Computed values

triclinic C$_5$H$_8$N$_6$O (P-1) was studied in r²SCAN + SOC, where its valence-band spin-splitting energy equals 0.00 meV, its linear spin-splitting coefficient for holes equals 0.00 eV Å, its spin-splitting energy ΔE (CB) equals 0.00 meV and its spin-splitting coefficient α$_{CB}$ equals 0.00 eV Å.
Within r²SCAN, cubic Cu$_8$TeS$_5$ (F-43m) (remark: metallic, and in good metals electrons carry most of the heat) is found to have a K/G of 3.24, a speed of longitudinal sound waves of 4.77 km s⁻¹, a shear sound velocity of 2.23 km s⁻¹, a mean sound velocity v$_m$ of 2.51 km s⁻¹, a Debye temp. of 290 K and a theoretical minimum κ$_L$ of 0.77 W/(m·K).
La8Y2Mg (C2/m) was studied in r²SCAN, where its imaginary dielectric function ε$_2$ (interband only) at 3 eV equals 7.9 and its imaginary dielectric function ε$_2$ (interband only) at 5 eV equals 3.5.
Within r²SCAN, Pb4CmF11 (R3m) is found to have a total magnetic moment of 7 μB per formula unit and a net magnetization of 0.32 T.
Within r²SCAN, tin-119 Mössbauer spectra of trigonal IrSnAlO$_6$ (P-31c) is found to have a δ$_{IS}$ (Sn, rel. to CaSnO$_3$ or SnO$_2$) of 0.17 mm/s, a quadrupole splitting (QS) at the Sn site of 0.20 mm/s, a V$_{zz}$ at the Sn nucleus of -2.37 ×10²¹ V/m² and an asymmetry parameter of the electric field gradient at Sn of 0.00.
monoclinic MgCa$_2$Ba$_8$ (C2/m) was studied in r²SCAN, where its elastic constant C$_{44}$ equals 8.0 GPa, its elastic constant C$_{55}$ equals 6.6 GPa, its elastic constant C$_{66}$ equals 5.2 GPa, its elastic constant C$_{15}$ equals -1.9 GPa, its elastic constant C$_{25}$ equals -2.0 GPa and its elastic constant C$_{35}$ equals 3.7 GPa.
cubic Co$_{16}$Hf$_6$Si$_7$ (Fm-3m) was studied in r²SCAN, where its volume equals 12.4 A^3/atom.
Within r²SCAN+rVV10, monoclinic Ti$_2$CsBr$_9$ (P2/c) is found to have a volume of 30.8 A^3/atom.
C14H14CuIN2O2 (Pc) was studied in HSE06, where its calculated E$_g$ equals 1.65 eV.
orthorhombic CuPdMg$_3$ (Cmcm) was studied in r²SCAN, where its density of electronic states at ε$_F$ equals 0.30 per eV per atom.
Within r²SCAN, tetragonal BiZn$_2$Ca$_5$ (I4/mcm) is found to have an average Bader volume per Ca atom of 18.2 Å3, an average Bader volume per Zn atom of 43.2 Å3 and an average Bader volume per Bi atom of 63.8 Å3.
triclinic C$_{17}$H$_9$Cl$_2$NO$_3$Pb (P-1) was studied in r²SCAN+rVV10 shifted to the HSE06 gap, where its calculated energy difference ΔE (absorption onset minus band gap) equals 0.01 eV, its direct optical absorption onset E$_{onset}$ at 10 μm⁻¹ equals 2.32 eV, its coefficient of direct absorption for 589 nm light equals 0.00 per μm and its ideal solar cell efficiency for a 0.5 μm thick absorber with direct absorption only equals 16.8 %.